Computed values

[PET-OMat-S (machine-learned potential)] ordered In0.25Ga0.75P0.5As0.5 in P3m1, neutral P vacancy (next to 1 Ga and 3 In), 32-atom cell, from the pure elements: formation energy = 1.95 eV